{"compound": "V-Re compound V₃Re", "space_group": "No. 223", "method": "PBE", "bulk modulus [GPa]": 230}
{"compound": "Re₃SiAs₆", "space_group": "No. 42", "method": "r2SCAN+rVV10", "bulk modulus [GPa]": 186}
{"compound": "calcium cobalt oxide (CaCo₂O₄)", "space_group": "No. 6", "method": "r2SCAN+rVV10", "bulk modulus [GPa]": 165}
{"compound": "scandium nickel carbide (Sc₃NiC₄)", "space_group": "No. 71", "method": "PBE", "bulk modulus [GPa]": 174}